Compound & Symmetry & Case & Method & Remark & Result & experiment \\
\hline
A15 Mo3Al & Pm-3n & - & rMS-RPBEl & - & density of states N(E) averaged over approximately E$_{F}$ ± 0.4 eV 0.438 states/eV per atom & - \\
scandium aluminum nitride Sc$_{4}$Al$_{3}$N$_{7}$ & #160 & C incorporated on the N sublattice (site 2 of 7), 14.3% C doping & AM05 & - & theoretical E$_{LUMO}$ − E$_{HOMO}$ 0.000 eV & - \\
rubidium lutetium fluoride Rb$_{3}$LuF$_{6}$ & #12 & (010)-oriented surface, d$_{slab}$ = 6.6 Å & HISS & - & theoretical smallest valence-to-conduction band gap at the same k-point 7.950 eV & - \\
Fe$_{4}$PtNi intermetallic & - & thin film exposing the (110) face, roughly 8 angstroms thick, using the ordered phase's crystallographic axes, outermost iron atoms replaced by ruthenium & HSE06 & - & density of states N(E) averaged over approximately E$_{F}$ ± 0.2 eV 0.412 states/eV per atom; spin polarization near the Fermi level -7.12 %; highest spin moment of any atom 3.362 μ_B & - \\
tantalum boride TaB$_{2}$ & #141 & - & PET-MAD-S 1.6 (machine-learned potential) & - & elastic tensor component C$_{44}$ 189.7 GPa; VRH Poisson's ratio 0.186; longitudinal sound speed in the polycrystalline material 6.442 km/s; transverse acoustic velocity v$_{T}$ in polycrystalline form 4.003 km/s; Debye characteristic temperature from elastic data 629.4 K & TaB2 (P6/mmm): Debye temperature 452 K (calorimetric, low temperature, acoustic modes only convention, low-temperature heat capacity) \\
vanadium selenide VSe & #63 & Ta incorporated on the vanadium sublattice, 1/16 substitution & r²SCAN & - & substitutional energy 2.06 eV & - \\
skippenite (Bi2Se2Te) & R-3m & P substituting for Se, 1 in 14 & optB88-vdW & doubtful & net magnetic moment of the simulation cell (spin only) 0.226 μ_B; highest spin moment of any atom 0.031 μ_B & - \\
ordered RbAlSe$_{0.5}$S$_{1.5}$ & #1 & - & HSE06 & - & mean atomic volume 30.2 A^3/atom & - \\
Cs2SiH6 & P-3m1 & (11-20) surface, 11.5 Å film & SCAN & - & conduction band minimum below the vacuum level 1.53 eV & - \\
CdAlSbSe(11$\bar{2}$0) slab & #160 & d$_{slab}$ = 15.2 Å & r²SCAN+D4 & - & surface energy γ 0.56 J/m2 & - \\
Sr2FeReO6 & I4/m & - & BLYP & doubtful & density of states N(E) averaged over approximately E$_{F}$ ± 0.2 eV 0.247 states/eV per atom; spin polarization near the Fermi level -96.75 %; highest spin moment of any atom 3.569 μ_B & - \\
Sc$_{4}$CNO$_{2}$(100) slab & #139 & d$_{slab}$ = 11.2 Å & MS1 & - & density of states N(E) averaged over approximately E$_{F}$ ± 0.2 eV 0.159 states/eV per atom & - \\
zirconium titanium carbide ZrTi$_{5}$C$_{6}$ & #123 & B incorporated on the C sublattice (site 3 of 4), 1/24 substitution & PBEsol & - & density of states N(E) averaged over approximately E$_{F}$ ± 0.4 eV 0.171 states/eV per atom & - \\
gold copper silicide Au$_{2}$Cu$_{8}$Si & - & thin film exposing the (100) face, roughly 13 angstroms thick, using the ordered phase's crystallographic axes, outermost gold atoms replaced by lithium & HSE06 & - & density of states N(E) averaged over approximately E$_{F}$ ± 0.2 eV 0.260 states/eV per atom & - \\
NbNi2Te2Se & P21/m & - & MACE-MPA-0 (machine-learned potential) & doubtful: it includes the strain energy of another functional's geometry & formation energy per atom -0.41 eV per atom & - \\
copper tin antimonide CuSnSb & #216 & (110)-oriented surface, d$_{slab}$ = 4.6 Å & r²SCAN+SOC & - & vacuum work function 4.50 eV & - \\